Simulation summary

Crystal & Symmetry & System & Method & Remark & Result \\
\hline
YPtGa$_3$ & I$\bar{4}$m2, tetragonal & - & PBE & - & electronic DOS in a window of about ±0.4 eV centered on the Fermi energy 0.385 states/eV per atom \\
orthorhombic PtSi & Pnma, orthorhombic & neutral O in an interstitial position, supercell size: 32 atoms & optB88-vdW & - & electronic DOS in a window of about ±0.4 eV centered on the Fermi energy 0.214 states/eV per atom \\
epsilon-Fe2N-type W$_2$C & - & - & SCAN & - & electronic DOS in a window of about ±0.4 eV centered on the Fermi energy 0.524 states/eV per atom \\
Ga$_2$Al$_3$ & C2/m, monoclinic & Zn incorporated on the Ga sublattice, sublattice concentration 1/12 & PBEsol & doubtful & electronic DOS in a window of about ±0.4 eV centered on the Fermi energy 0.365 states/eV per atom \\
PdCuP & P$\bar{6}$2m, hexagonal & S incorporated on the P sublattice (9-fold site), x_S = 16.7% & TPSS & - & electronic DOS in a window of about ±0.4 eV centered on the Fermi energy 0.417 states/eV per atom \\
HfWCN & P3m1, trigonal & neutral C-on-N antisite, supercell size: 36 atoms & PBE & - & electronic DOS in a window of about ±0.4 eV centered on the Fermi energy 0.405 states/eV per atom \\
Ta2NbSi6 & C222 & Al substituting for Si (next to 3 Nb, 9 Si and 2 Ta), 16.7% Al & SCAN & - & electronic DOS in a window of about ±0.4 eV centered on the Fermi energy 0.244 states/eV per atom \\
PtCoCuNi5 & I212121 & - & PBE & - & electronic DOS in a window of about ±0.4 eV centered on the Fermi energy 1.357 states/eV per atom; spin polarization around the Fermi energy -59.84 %; maximum local spin moment 1.845 Bohr magnetons; enthalpy of mixing ΔH$_{mix}$ from the P4/mmm end members PtCoNi$_6$ and PtCoCu$_6$ 12.19 meV atom⁻¹ \\